Calculations on Zn(C₂H₅)₂ on Rh(111) + 2.5 Me-amd/nm² precoverage (1.57 nm² cell, Me-amd: N,N'-dimethylacetamidinate) with rev-vdW-DF2 (remark: it may split as it lands) yield a minimum bond length from adsorbed-species zinc to surface rhodium of 2.57 angstrom, a length of the longest Zn-C bond within the adsorbed species of 2.05 angstrom and a C–C bond length in the adsorbate of 1.53 angstrom.